Computed values

α-SnO (P4/nmm), La on Sn's site / DD-RSH-CAM + a hydrogenic model with r2SCAN's band mass (remark: an unsure finite-size correction; less sure for a partly filled d or f shell; the host's gap may be too wide; this method missed its lab check) / trap level E_t − E_v (1+/0): 0.49 eV / trap depth E_c − E_t (1+/0): 0.01 eV
Si dangling bond (backed by two Ge and one Si) with added S near the interface of HfO2/SiO2 on Si0.75Ge0.25(001) strained to Si, 0.6 Å into Si0.75Ge0.25 from interface 4, bottom Si0.75Ge0.25 (001) face / SiO2 / hybrid DFT (HSE06) (remark: one site in one model; the site was built around H, so may be tight; a lower structure may be missing; not checked against measurements) / binding energy of S relative to a free S atom (positive if bound), charge state 0 before and after binding: 2.79 eV